DFT results

r²SCAN gives a Ga atom (neighbours O at 1.83, 1.88 and 1.96 Å; H at 1.52 Å; nearest metal In at 3.08 Å; 1.52 Å from the defect) at an O vacancy holding two H (charge 0; as two H on metals; the missing O was bonded to 2 In and 1 Ga; nearest metals Ga at 1.8 Å, In at 2.3 Å, Zn at 2.8 Å, In at 2.9 Å and Zn at 3.5 Å) in amorphous phase of InGaZnO<sub>4</sub> (270 K/ps quench) (remark: not checked against measurements; a learned potential made the glass; includes a lasting rearrangement of the glass; with the core hole its sign may differ) an initial-state gallium 1s core-electron binding energy minus its mean value in the film without defects of 0.02 eV and an initial-state Ga 1s core-level binding energy shift relative to the same atom in the defect-free structure of -0.35 eV.